DFT results

According to DFT-r2SCAN, the coincidence interface of C54 TiSi2(001) with Si-terminated 3C-SiC(111) (surface unit cell ratio 3:7, rotation angle 10.7°, SiC strain 1.6% and 1%, axis convention a < b < c) (remark: an idealized interface) has a shortest Si-C distance across the interface of 3.11 Å, a shortest Si-Si distance across the interface of 2.36 Å, a shortest Ti-C distance across the interface of 2.49 Å and a shortest Ti-Si distance across the interface of 2.61 Å.